Task: estimate the r²SCAN+rVV10 result for AgAu3In8 [Pm-3m] (remark: doubtful: it includes the strain energy of another functional's geometry).
Answer: ΔE_mix vs. Fm-3m AuIn2 and Fm-3m AgIn2 0.892 meV atom⁻¹